Computed values

ZnPtHfMg (No. 216) (at 15 GPa) was studied in LAK, where its volume equals 15.7 Å³ per atom.
Within r2SCAN meta-GGA, ordered MgS$_{0.8}$Te$_{0.2}$ (No. 160) is found to have a volume of 24.6 Å³ per atom.
Within r2SCAN meta-GGA, GaLa$_2$Ge (No. 225) is found to have a volume of 26.7 Å³ per atom.
Within MACE-MPA-0 (machine-learned potential), GaInYLu (No. 99) (remark: doubtful: it relaxed to a cell whose proportions differ from the given one's by over 8%) is found to have a volume of 24.3 Å³ per atom.
Within r2SCAN meta-GGA, AgCuZnAl (F-43m) is found to have a volume of 14.3 Å³ per atom.
Within r2SCAN meta-GGA, Zn3CdO4 (Pm-3m) is found to have a volume of 10.7 Å³ per atom.
Within OFR2, AgYSi (No. 187) is found to have a volume of 20.1 Å³ per atom.
Within r2SCAN meta-GGA, HfMoGe (Pnma) (+0.5% uniaxial strain along [010]) is found to have a volume of 17.1 Å³ per atom.
Within DFT-LDA, ZnAu$_2$Sc$_3$ (No. 123) is found to have a volume of 18.0 Å³ per atom.
Cd5SSeTe3 (R3m, #160) (uniaxial [0001] strain of -0.8%) was studied in PET-OMAD-S (machine-learned potential), where its volume equals 30.9 Å³ per atom.
Cu$_2$InLaO$_4$ (No. 164) was studied in LDA+U, where its volume equals 15.5 Å³ per atom.
Within r2SCAN+rVV10, Pt$_6$Y$_2$B (No. 225) is found to have a volume of 16.2 Å³ per atom.
LiBSe2 (I-42d) was studied in GGA-PBEsol, where its volume equals 17.4 Å³ per atom.
Within rev-vdW-DF2, Sn$_3$Ge$_8$Pb (No. 156) (-2.25% biaxial strain in the (11-20) plane) is found to have a volume of 28.0 Å³ per atom.
Within OFR2, MgLaCuP2 (P3m1) is found to have a volume of 20.1 Å³ per atom.
Within DFT-LDA, Nb2PtNi (P4/mmm) is found to have a volume of 14.8 Å³ per atom.
Within PET-OMat-S (machine-learned potential), TiMoCN (No. 10) is found to have a volume of 10.0 Å³ per atom.
Mg$_2$BaP$_2$ (No. 139) was studied in MACE-MPA-0 (machine-learned potential), where its volume equals 24.1 Å³ per atom.
SbGa$_2$Al$_3$As$_6$ (No. 156) was studied in GGA-PBEsol, where its volume equals 24.3 Å³ per atom.
ordered Zr$_{0.25}$Hf$_{0.75}$N (No. 139) was studied in r2SCAN meta-GGA, where its volume equals 11.7 Å³ per atom.
CoHf$_2$ (No. 140) was studied in CHGNet 0.3.0 (machine-learned potential), where its volume equals 17.9 Å³ per atom.
Within r2SCAN meta-GGA, MgY2Zn (Fm-3m) is found to have a volume of 24.9 Å³ per atom.
Within PET-OMAD-S (machine-learned potential), MgAg2Cu (I4/mmm) is found to have a volume of 15.6 Å³ per atom.
Within DFT-LDA, Al$_3$In$_2$PAs$_4$ (No. 119) is found to have a volume of 23.8 Å³ per atom.